Computed values

interstitial H near the a-Al2O3/a-SiO2 interface (site in a-SiO2 at 0.3 Å from interface no. 2, bound to 1 O in the +1 state and to 1 Al in the -1 state) was studied in HSE (remark: one site in one model; shallow levels aren't counted; its depth differs with its charge), where its q(EF = E_VBM), a-Al2O3 equals 1 e and its defect charge state with the Fermi level at the conduction band edge of amorphous Al2O3 equals -1 e.